Computed values

MACE-MPA-0 (machine-learned potential) predicts that orthorhombic Zr2Hf3TiO2 (Imm2) has a transverse speed of sound in a polycrystal of 2.286 km/s and an elastic Debye temperature of 298.4 K.
vdW-DF3-opt2 gives cubic MgS2 (Pa-3) (biaxially strained by -1% in the (001) plane) a volume of 18.6 Å³/atom.
rVV10 predicts that TaWTi2S8 (P3m1) has a density of states within about 0.4 eV of the Fermi level of 0.417 states/eV per atom, a shear modulus (Hill average) of 23.37 GPa, a Young's modulus (Hill average) of 60.82 GPa, an elastic constant C11 of 173.9 GPa, an elastic constant C12 of 56.71 GPa and an elastic constant C13 of 12.01 GPa.
BEEF-vdW predicts that D022 TaNi3 (I4/mmm) (under biaxial strain of -3.6% in the (001) plane, other dimensions fixed) (remark: without LO-TO splitting) has a highest zone-center phonon frequency of 288 cm-1.